Calculations on the reaction CHNH* → CNH* + H* on Al-terminated NiAl(100) with r²SCAN+rVV10//rev-vdW-DF2 (remark: the same calculation in rev-vdW-DF2 missed its lab check) yield an activation energy (Ea) relative to the adsorbed reactant state of 1.72 eV.